## SrO-terminated (001) face of tetragonal SrTiO₃, bare to begin with, after each of 9.9 O per nm² is replaced by 2 F, 1.21 nm^2 surface supercell
r2SCAN+rVV10 results
remark: a rebuilt layer, which a real surface needn't reach
mean Bader charge before the modification (surface Ti bonded to 2 F of the added atoms): 2.32 e
mean Bader charge after the modification (surface Ti bonded to 2 F of the added atoms): 2.36 e
mean length of the intact back bonds to O before the modification (surface Ti bonded to 2 F of the added atoms): 1.960 Å
mean length of the intact back bonds to O after the modification (surface Ti bonded to 2 F of the added atoms): 1.899 Å

## InGaZnO4 (P2/m), Li on Zn's site next to interstitial F, with its cations ordered, net spin 1 μB at charge -1 and 0 μB at charge -2
HSE06 results
remark: the pair isn't bound at some charges; such values missed their lab check
relaxation energy (charge -1, from the geometry of charge -2): 1.06 eV
Huang Rhys factor (charge -1, from the geometry of charge -2): 36
effective phonon energy (charge -1, along the -1/-2 configuration coordinate): 24 meV
relaxation energy (charge -2, from the geometry of charge -1): 1.57 eV
Huang Rhys factor (charge -2, from the geometry of charge -1): 50
effective phonon energy (charge -2, along the -1/-2 configuration coordinate): 28 meV

## tetragonal BaTiO3 (P4mm), Mn on Ba's site
r2SCAN with HSE06 band edges results
remark: the perfect host is probably unstable at 0 K; a further charge may be stable; the carriers may be the host's own; a charge may not be stable; this method missed its lab check
highest stable charge: 2 e

## a-GeSe₂, one N2 molecule, single-cell bottleneck, center-to-nearest-atom distance 2.4 Å in the pristine glass, closest approach 2.90 Å between N and Se
rev-vdW-DF2 on r2SCAN+rVV10 geometries results
remark: not checked against measurements; a learned potential made the glass; the top is approximate, as no saddle converged
barrier to permeation (highest point of the easiest path through the glass, relative to the free gas): 0.83 eV

## N₃Nb₄ (I4/mmm, tetragonal), interstitial F atom, energetically most favorable site, F dislodges N and takes its place, 6 Nb and 6 N around F, host N moved off regular sites
r2SCAN results
vibrational energy ħω of F in the fixed host (lowest of three modes): 24 meV
vibrational energy ħω of F in the fixed host (middle of three modes): 28 meV
vibrational energy ħω of F in the fixed host (highest of three modes): 36 meV

## tetragonal (P42/nmc) phase of Hf₀.₅Zr₀.₅O₂ doped with Cr on 12.5% of cation sites, with 3.12% of the O sites vacant for charge compensation, fully relaxed Hf₁₄Zr₁₄Cr₄O₆₂ supercell, one special quasi-random structure
LDA results
remark: the same calculation in r2SCAN+rVV10 missed its lab check; the tetragonal cell is distorted, and is tetragonal only on average
energy relative to the polar Pca21 phase: 4.0 meV per formula unit

## clean Ru(0001), O atom (bonded to C and Hf, and to Ru of the surface; one of 3 alike) of intact adsorbed Hf(OiPr)4, coverage 0.63 × 10¹⁴ cm⁻²
PBEsol ΔSCF on r2SCAN+rVV10 geometries results
remark: not checked against measurements
core-level O 1s binding-energy shift (relative to O bonded to C and Hf in gaseous Hf(OiPr)4, after adding the adsorbate-free surface's work function): -0.28 eV

## polar Pca2_1 Hf₀.₅Zr₀.₅O₂(001) slab between the Ti faces of two TiN(111) electrodes shorted together, 8 cation planes thick, ordered alloy, rock-salt TiN strained to fit the film, abrupt single-domain model, polarization counted from cubic fluorite, with 1 O added for each outermost cation at its top interface, polarized away from the top interface
PBEsol on r2SCAN+rVV10 geometries results
remark: not checked against measurements; the film became distorted at an interface
out-of-plane electric field in the film (negative if it opposes the polarization): -5.9 MV/cm

## diamond cubic Si (Fd-3m), Ir on Si's site, net spin 1 μB at charge 0 and 0 μB at charge -1
r2SCAN results
remark: one charge would lose its carrier to a band
mass-weighted displacement ΔQ between the charge states (0/-1): 2.09 amu^½ Å
largest displacement of an atom between the charge states (0/-1): 0.11 Å

## AsGa, complex of N on the As site and Zn on the Ga site, lowest-energy configuration for each charge state
DD-r2SCAN results
lowest principal value of the elastic dipole (positive if it expands the crystal) (charge -1, Fermi level at the valence band top): -14.5 eV
middle principal value of the elastic dipole (positive if it expands the crystal) (charge -1, Fermi level at the valence band top): -14.5 eV
highest principal value of the elastic dipole (positive if it expands the crystal) (charge -1, Fermi level at the valence band top): -13.0 eV

## pristine (101) facet of anatase TiO₂, N atom (in C2H6N; bonded to 2 C, and to Ti of the surface; one of 2 alike) of the adsorbed product of the step Hf(NMe2)3* → Hf(NMe2)2* + NMe2* (earlier: Hf(NMe2)4 dissociates at its bond to NMe2), coverage 0.86 × 10¹⁴ cm⁻²
HSE06 ΔSCF on r2SCAN+rVV10 geometries results
remark: not checked against measurements; the product may have lower forms
core-level N 1s binding-energy shift (relative to N bonded to 2 C and Hf in gaseous Hf(NMe2)4): 0.29 eV

## polar orthorhombic (Pca21) Hf₀.₅Zr₀.₅O₂ with Se on 6.25% of the anion sites, stress-free, one Hf₁₆Zr₁₆O₆₀Se₄ SQS, monodomain, 1 = long axis, 3 = polarization direction with fluorite as the nonpolar reference
PBEsol results
remark: not checked against measurements
piezoelectric constant d33: 1.7 pm/V
piezoelectric constant d31: 2.0 pm/V
piezoelectric constant d32: -11.4 pm/V
piezoelectric constant d15: -3.9 pm/V
piezoelectric constant d24: 14.4 pm/V
piezoelectric constant d33,f of a clamped film (along c): -2.55 pm/V

## beta-N₄Si₃ (P6₃/m, hexagonal), complex of Hf on the Si site and a missing N atom, charge 0, spin 1/2, on the N site with 3 Si at a mean 1.73 Å, about Cs symmetry, nucleus: N with 3 Si at 1.72 to 1.75 Å, 3.52 Å from the atom with the most spin, mean of 2 alike
DD-PBE0 on HSE06 geometries results
isotropic ¹⁴N hyperfine coupling a: 11.9 MHz
axial ¹⁴N hyperfine coupling b (A∥ = a + 2b): 2.18 MHz
quadrupole coupling eQVzz/h of ¹⁴N: -2.25 MHz
net spin on the atom (in its Voronoi cell): 0.042 electrons

## ZrSiO4 (I41/amd), vacancy of Si, net spin 2 μB at charge 0 and 1 μB at charge -1
HSE06 results
remark: the same atoms are lower as another defect; such barriers missed their lab check, and real ones can be far lower
Marcus capture barrier (electron capture at charge 0): 1.26 eV
classical capture barrier from the configuration-coordinate curves (hole capture at charge -1): 0.28 eV
Marcus capture barrier (hole capture at charge -1): 0.11 eV

## N₂H₄* → 2 NH₂* on Cp-precovered Mo(321) (2.4 Cp/nm²), cell cross-section 1.67 nm^2
harmonic transition-state theory on rev-vdW-DF2 results
remark: this method missed its lab check on clean surfaces' barriers; the layer rearranges into a lower form than its reference; the layer has a lower arrangement that the search missed
log10 of the backward rate constant in s⁻¹ (300 °C, per site at unit coverages): -18.4

## IrH(PF₃)₄* → Ir(PF₃)₄* + H* on Ir(111) already carrying 5.0 × 10¹⁴ O adatoms/cm², cell cross-section 1.61 nm^2
harmonic transition-state theory on r2SCAN+rVV10//rev-vdW-DF2 results
remark: the same calculation in rev-vdW-DF2 missed its lab check on clean surfaces' barriers; a pose with a barely broken bond is lower; an adsorbed state may be short-lived; the saddle is mainly another motion than the bond's breaking
log10 of the backward rate constant in s⁻¹ (300 °C, per site at unit coverages): 7.0

## reaction I2* → 2 I* on Ni/Si-terminated NiSi(111) precovered with 13.0 O per nm², cell cross-section 1.16 nm^2
harmonic transition-state theory on optB88-vdW//rev-vdW-DF2 results
remark: the same calculation in rev-vdW-DF2 missed its lab check on clean surfaces' barriers; the layer has a lower arrangement that the search missed; the surface itself rearranges; counts from the reactant's rearranged layer; the top may be too high, as its layer is in a higher form than the reactant's; may include a further rebuilding of the surface; any barrier to entering the layer is left out; only an estimate, as no saddle converged
log10 of the reaction probability per collision from the gas (300 °C, if the layer doesn't block it): -0.2

## rutile GeO2 (P42/mnm), Ga on Ge's site next to Si on Ge's site, charge -1, atom: O with 1 Si at 1.75 Å, 1 Ge at 1.87 Å and 1 Ga at 1.95 Å, 1.8 Å from the defect
HSE06 ΔSCF on r2SCAN geometries results
remark: such values missed their lab check
core-level O 1s binding-energy shift (relative to the perfect crystal): -0.72 eV

## SiO₂(101) (α-cristobalite, 4.9 NH₂ nm⁻²), C atom (in CHO; bonded to H and O, and to N of the surface) of reacted CO (turned into CH2NO (with NH2 from the slab, on Si)), coverage 0.61 × 10¹⁴ cm⁻²
r2SCAN+rVV10 results
remark: one of several forms of this termination; the surface is metastable, as it has a lower form; other products may be lower
bond length C-H: 1.10 Å
bond length C-O: 1.34 Å
bond length C-N (to the surface): 1.26 Å
height above the adsorbate-free surface's top heavy atom: 0.9 Å

## GaN, complex of Cd on the Ga site and Fe on the Ga site, charge -1, spin 5/2, about Cs symmetry, nucleus: Ga with 4 N at 1.94 to 1.95 Å, 3.17 Å from the atom with the most spin, mean of 2 alike, the higher in isotropic coupling's size of 2 such
HSE06 results
remark: the isotropic part lacks core polarization
isotropic ⁶⁹Ga hyperfine coupling a: 6.33 MHz
axial ⁶⁹Ga hyperfine coupling b (A∥ = a + 2b): 0.87 MHz

## a-InGaO (In:Ga = 2:1), O atom (bonded to 3 In and 1 Ga; 2.58 Å from the defect) at interstitial H (charge -1; as a hydroxyl; nearest metals In at 2.5 Å, In at 2.6 Å, In at 2.7 Å, Ga at 2.8 Å and Ga at 3.1 Å)
HSE06 on r2SCAN geometries results
remark: such values missed their lab check; a learned potential made the glass; metals trap two of the electrons, and in HSE06 such forms are almost never as stable as charge +1; includes a lasting rearrangement of the glass
quadrupole coupling C_Q of ¹⁷O: -1.75 MHz

## amorphous In-Ga-Zn-O (In:Ga:Zn = 3:2:1), Zn atom (bonded to 4 O; 3.80 Å from the defect) at an O vacancy (charge 0; the missing O was bonded to 1 In, 1 Ga and 1 Zn; nearest metals Zn at 1.5 Å, Ga at 1.7 Å, In at 2.5 Å, In at 3.1 Å and Ga at 3.4 Å)
r2SCAN results
remark: such values missed their lab check; a learned potential made the glass
quadrupole coupling C_Q of ⁶⁷Zn: 19.0 MHz
field-gradient asymmetry η: 0.28

## amorphous HfO₂ film on amorphous SiO₂, Si atom (bonded to 3 O at 1.67 to 1.70 Å and 1 Hf at 2.79 Å; 2.8 Å from the defect's centre; 0.9 Å into the amorphous SiO2 from the interface) at an O vacancy with added H (charge -1; 1.6 Å into the amorphous HfO2 from the interface) in a stack
r2SCAN ΔSCF on HSE06 geometries results
remark: atoms' shifts narrowly missed their lab check; one small model of the interface; includes a wider rearrangement of the stack; atoms move off their sites; the frozen core made Si's shifts 12% too large in test molecules
core-level Si 2p binding-energy shift (relative to the same atom without the defect): -1.77 eV

## a-GaZnO (Ga:Zn = 1:1), O atom (bonded to 3 Ga; 2.82 Å from the defect) at interstitial H (charge -1; as a hydroxyl; nearest metals Ga at 2.3 Å, Zn at 2.4 Å, Zn at 2.6 Å, Zn at 2.7 Å and Zn at 2.9 Å)
LAK on r2SCAN geometries results
remark: such values missed their lab check; a learned potential made the glass; metals trap two of the electrons
quadrupole coupling C_Q of ¹⁷O: 5.79 MHz